Within r2SCAN, interstitial hydrogen in low-density amorphous InGaZnO4 (5.53 g/cm³) (total charge -1, r(H–Zn) = 1.75 Å, r(H–In) = 1.95 Å, r(H···O) = 2.62 Å to the nearest O) (remark: a learned potential made the glass; this method's wavenumbers just missed their lab check) is found to have a highest harmonic wavenumber of H of 1444 cm-1 and a net charge on H by Bader partitioning of -0.47 e.